First-principles data

a Si dangling bond (backed by two N and one O) near the interface of SiO2 on Si3N4, 0.7 Å into the amorphous Si3N4 from interface 2
functional: TASK
remark: one site in one model; its depth differs with its charge; the same calculation in HSE06 missed its lab check
E_t − E_v (+1/0), a-Si3N4: 1.44 eV